## rhombohedral perovskite BiAlO3, titanium-on-bismuth substitution (Ti_Bi), substituted fraction x = 1/8
DD-r²SCANH results
remark: doubtful
theoretical largest energy gap near the Fermi level: 3.341 eV

## tristrontium dibismuthide in R-3c, neutral interstitial hydrogen atom (H_i), supercell of 30 atoms
DSH results
remark: doubtful
theoretical largest energy gap near the Fermi level: 0.717 eV